First-principles data

vacancy-compensated Ge-doped rocksalt ZnO (Ge on 2.08% and vacancies on 2.08% of all cation sites), fully relaxed Zn<sub>46</sub>GeO<sub>48</sub> supercell, one special quasi-random structure by HSE06 on r²SCAN+rVV10 geometries (remark: the same calculation in r2SCAN+rVV10 missed its lab check) -> total energy difference with respect to the wurtzite phase 222.0 meV per formula unit
AlN in the flat-layer P6_3/mmc-type hexagonal structure (planarity imposed), with Be on 25% and Sn on 25% of cation sites, fully relaxed Al<sub>24</sub>Be<sub>12</sub>Sn<sub>12</sub>N<sub>48</sub> supercell, one special quasi-random structure by r²SCAN (remark: not checked against measurements) -> total energy difference with respect to the wurtzite phase 303.6 meV per formula unit
sphalerite-type GaN with Be and Si occupying 16.7% and 16.7% of the cation sublattice, respectively, fully relaxed Ga<sub>32</sub>Be<sub>8</sub>Si<sub>8</sub>N<sub>48</sub> supercell, one special quasi-random structure by r²SCAN+rVV10 (remark: not checked against measurements) -> total energy difference with respect to the wurtzite phase -16.9 meV per formula unit
sphalerite-type GaN with Zn and Sn occupying 25% and 25% of the cation sublattice, respectively, fully relaxed Ga<sub>24</sub>Zn<sub>12</sub>Sn<sub>12</sub>N<sub>48</sub> supercell, one special quasi-random structure by HSE06 on r²SCAN+rVV10 geometries (remark: not checked against measurements) -> total energy difference with respect to the wurtzite phase 6.8 meV per formula unit
zincblende ZnO with 16.7% Co cation substitution, fully relaxed Zn<sub>40</sub>Co<sub>8</sub>O<sub>48</sub> supercell, one special quasi-random structure by r²SCAN (remark: not checked against measurements; a structure has almost no gap, so the k-mesh may be too coarse; an electronic state is unsure) -> total energy difference with respect to the wurtzite phase 15.8 meV per formula unit
sphalerite-type GaN with Zn and Mo occupying 25% and 8.33% of the cation sublattice, respectively, fully relaxed Ga<sub>32</sub>Zn<sub>12</sub>Mo<sub>4</sub>N<sub>48</sub> supercell, one special quasi-random structure by HSE06 on r²SCAN+rVV10 geometries (remark: not checked against measurements; an electronic state is unsure; a structure has almost no gap, so the k-mesh may be too coarse) -> total energy difference with respect to the wurtzite phase -31.1 meV per formula unit
sphalerite-type AlN with Sr and Sn occupying 25% and 25% of the cation sublattice, respectively, fully relaxed Al<sub>24</sub>Sr<sub>12</sub>Sn<sub>12</sub>N<sub>48</sub> supercell, one special quasi-random structure by HSE06 on r²SCAN+rVV10 geometries (remark: not checked against measurements) -> total energy difference with respect to the wurtzite phase 99.4 meV per formula unit
AlN in the flat-layer P6_3/mmc-type hexagonal structure (planarity imposed), with Ga on 16.7% and Y on 16.7% of cation sites, fully relaxed Al<sub>32</sub>Ga<sub>8</sub>Y<sub>8</sub>N<sub>48</sub> supercell, one special quasi-random structure by GGA-PBEsol (remark: not checked against measurements) -> total energy difference with respect to the wurtzite phase 220.0 meV per formula unit